First-principles data

formula; space group; functional; CIELAB lightness L*; colour parameter a*; colour coordinate b*; C* value in CIELAB color space
LaAu2Sn2; P4/nmm; DFT (r2SCAN); 80; 0.00; 1; 1
Y6P3TeSe2; C2/m; DFT (r2SCAN); 52; -7; -11; 12
Ti2SiP3; P-4m2; DFT (r2SCAN); 78; -3; 1; 3
Zr2TaSe6; C2/m; r2SCAN+rVV10; 71; -2; 24; 24
ThCr2Si2-type BaPd2As2; -; DFT (r2SCAN); 76; 0.00; 9; 9
Zr6AgAl; I4/mmm; DFT (r2SCAN); 79; 4; 4; 6
Ba2Zn2GeSi; P4mm; DFT (r2SCAN); 78; -3; 2; 3
CaAu3AlSn; C2/c; DFT (r2SCAN); 86; 0.00; 2; 2
Cu2Al3; P-3m1; DFT (r2SCAN); 81; 1; -2; 2
YAu2Zn2Ga; P-3m1; DFT (r2SCAN); 88; -4; 5; 6
HfTi2Zn; P4/mmm; DFT (r2SCAN); 80; 0.00; 6; 6
ZrCuGeSb; P4/nmm; DFT (r2SCAN); 76; -2; 4; 5
SrAu5Ga2; Immm; DFT (r2SCAN); 87; -3; 5; 6
Sc5Sb4S; I4/mmm; DFT (r2SCAN); 71; 0.00; 1; 1
Y3AlSe2; Immm; r2SCAN+rVV10; 70; 1; 5; 5
Ca2MgPd3Ge4; P-4m2; DFT (r2SCAN); 83; -3; 29; 29
La6As2PSe3; C2/m; r2SCAN+rVV10; 56; -10; -7; 12
Pt2AuIn; I4/mmm; DFT (r2SCAN); 79; -2; 6; 7
ScZrNi; Pnma; DFT (r2SCAN); 74; 1; 0.00; 1
Ca3LaRh; C2/m; DFT (r2SCAN); 75; 5; 9; 10
Ba3MgGa; Cmcm; r2SCAN+rVV10; 81; -8; 3; 9
TaCo4Au; F-43m; DFT (r2SCAN); 79; 1; 0.00; 1
Bi3Te2Se; P-3m1; r2SCAN+rVV10; 85; -1; -5; 5
Ta3C2; P-3m1; DFT (r2SCAN); 79; 0.00; 3; 3